formula; system; theory; remark; result
cyclo[C(CH2CH3)CH2CH2CHCHCH]* + * → cyclo[C(CH2CH3)CH2CHCHCHCH]* + H* over Mo(111); -; harmonic transition-state theory on optB88-vdW//rev-vdW-DF2; the same calculation in rev-vdW-DF2 missed its lab check on barriers; "log10 kf(200 °C) in s⁻¹ 10.4; log10 kf(300 °C) in s⁻¹ 10.8; log10 kf(400 °C) in s⁻¹ 11.2; log10(k_rev/s⁻¹) at 300 °C, per site at unit coverages 7.5; log10 of the reactive uptake coefficient per gas-surface collision at T = 300 °C 0.0"
the reaction CH3CNC* → CH2CNC* + H* on Ru(10-15); -; harmonic transition-state theory on rev-vdW-DF2; this method missed its lab check on barriers; "log10 kf(200 °C) in s⁻¹ 8.1; log10 kf(300 °C) in s⁻¹ 8.8; log10 kf(400 °C) in s⁻¹ 9.3; log10(k_rev/s⁻¹) at 300 °C, per site at unit coverages 7.7"
reaction Rh(acac)* → Rh(CH3C(O)CHC(CH2)O)* + H* on Rh(211); acac: acetylacetonate; harmonic transition-state theory on RPBE//rev-vdW-DF2; -; "log10 kf(200 °C) in s⁻¹ 8.2; log10 kf(300 °C) in s⁻¹ 9.0; log10 kf(400 °C) in s⁻¹ 9.5; log10(k_rev/s⁻¹) at 300 °C, per site at unit coverages 6.0"
formation of Si(CH3)2(OC(CH3)(CHC(CH3)(O)))* and CH3* from Si(CH3)3(OC(CH3)(CHC(CH3)(O)))* on the Ir(111) slab; -; harmonic transition-state theory on r2SCAN+rVV10//rev-vdW-DF2; the same calculation in rev-vdW-DF2 missed its lab check on barriers; "log10 kf(200 °C) in s⁻¹ -0.1; log10 kf(300 °C) in s⁻¹ 1.9; log10 kf(400 °C) in s⁻¹ 3.3; log10(k_rev/s⁻¹) at 300 °C, per site at unit coverages -5.9; log10 of the reactive uptake coefficient per gas-surface collision at T = 300 °C 0.0"